{"formula": "reaction SiOC(CH3)(CHC(CH3)(O))* → acac* + Si* on Si-terminated CoSi2(111)", "case": "acac: acetylacetonate", "xc": "rev-vdW-DF2", "remark": "this method missed its lab check", "activation barrier relative to the adsorbed reactant [eV]": 0.84}
{"formula": "the reaction SiCl3* → SiCl2* + Cl* on Ru/Si-terminated CsCl-type RuSi(110)", "xc": "rev-vdW-DF2", "remark": "this method missed its lab check; the saddle is mainly another motion than the bond's breaking", "activation barrier relative to the adsorbed reactant [eV]": 0.80}